trigonal niobium chromium aluminum silicide Nb3CrAl2Si2 [#156] was studied in PBEsol, where its formation energy equals -0.04 eV/atom. tetragonal lithium lanthanum silicide Li2LaSi2 [#123] was studied in r²SCAN, where its formation energy equals -0.47 eV/atom. Within r²SCAN, Hg4ZnSe5 [R-3m] is found to have a formation energy of -0.17 eV/atom. orthorhombic gallium aluminum arsenide GaAlAs2 [#26] was studied in vdW-DF3-opt2, where its formation energy equals -0.39 eV/atom. BaSrTe2 [P4/mmm] was studied in PBEsol, where its formation energy equals -1.74 eV/atom. Within SG4, tetragonal rubidium lead chloride RbPbCl3 [#140] is found to have a formation energy of -1.43 eV/atom. Within LDA, CdSr2MoO5 [Immm] is found to have a formation energy of -2.52 eV/atom. Within r²SCAN, MoFe3B4 [Cm] is found to have a formation energy of -0.26 eV/atom. Within mBEEF, tetragonal intermetallic Ti3Ni2Zn [#123] (remark: doubtful: it includes the strain energy of another functional's geometry) is found to have a formation energy of -0.31 eV/atom. rhombohedral SnSiO3 [#160] was studied in RPA@r2SCAN (remark: doubtful: it includes the strain energy of another functional's geometry), where its formation energy equals -1.92 eV/atom. Within BLYP, tetragonal vanadium chromium selenide V4CrSe4 [#87] (remark: doubtful: it includes the strain energy of another functional's geometry) is found to have a formation energy of -0.55 eV/atom. Zn2Si2P3As [C2] was studied in PBEsol, where its formation energy equals -0.28 eV/atom.